Computed values

1T-VS2, bromine on the sulfur site (Br_S), 1 out of 18
functional: r²SCAN+D3(BJ)
density of states within about 0.4 eV of the Fermi level: 0.467 states/eV per atom
spin polarisation near the Fermi level: 64.40 %
net spin moment of the cell: 9.921 μB
largest spin moment on one atom: 1.341 μB